Computed values

- hydroxylated α-cristobalite SiO2(101) surface with a single-silanol density of 4.9 OH/nm², etch step (*O)SiF3 + HF(g) + H2O(g) → *OH + H2O(g) + SiF4(g) (HF breaking the last Si-O back bond, with H2O as the proton's relay; once the site has reacted with 2 HF), surface area of 1.63 nm² per cell: HSE06-D3(BJ)//r2SCAN+rVV10 (remark: not checked against measurements) co-adsorption energy of both molecules before reaction (negative if bound) -1.28 eV, reaction energy (from the separated reactants to the separated products) -0.03 eV, reaction energy (from the separated reactants to the separated products, at the best site found) -0.11 eV, reaction energy (from the separated reactants to the adsorbed products, before desorption) -0.96 eV, desorption energy of both gaseous products 0.94 eV